compound & symmetry & system & lab value & functional & calculated smallest direct gap [eV] \\
\hline
pyrite-type MgTe2 & Pa-3 & - & - & WC & 1.003 \\
HfZnF$_6$ & Fm-3m, No. 225 & - & - & DFT-HSE06 & 8.929 \\
GaInO$_3$ & R32, No. 155 & +4.5% shear strain between [0001] and [1-100] & unstrained GaInO3 (β-Ga2O3 type, C2/m): band gap = 3.3 eV (approximate) & HSE06@PBE & 3.098 \\
PbF2 & Fm-3m & - & band gap = 5.0 eV (CaF2 type, approximate) & GW (G₀W₀@PBE) & 6.555 \\